Compound	Symmetry	Functional	Re(ε) at 633 nm	Dielectric loss factor ε″ at 633 nm wavelength
RhHg₂	P4/mmm	DFT-r2SCAN	-1.8	7.2